Calculated properties

1. beta-Si3N4, pair made of phosphorus on the silicon site and boron on the silicon site, in the q = 0 charge state: DFT-r2SCAN (remark: such values missed their lab check) defect-induced change in the 1s binding energy of one nitrogen atom 3.0 Å from the center of the defect (initial-state model, relative to the perfect crystal) 0.94 eV, initial-state Si 2p BE shift vs. the perfect crystal (avg. of 2 atoms, 3.2 Å from defect center) -0.16 eV, defect-induced change in the 2p binding energy of one silicon atom 3.8 Å from the center of the defect (initial-state model, relative to the perfect crystal) -0.19 eV, defect-induced change in the 2p binding energy of one silicon atom 4.2 Å from the center of the defect (initial-state model, relative to the perfect crystal) -0.24 eV, defect-induced change in the 2p binding energy of one silicon atom 4.4 Å from the center of the defect (initial-state model, relative to the perfect crystal) 0.33 eV